Compound & Symmetry & Theory & Formation energy [eV per atom] \\
\hline
WMoSe4 & P-6m2 & r²SCAN & -0.67 \\
AcAlI & P-3m1 & r2SCAN+rVV10 & -1.10 \\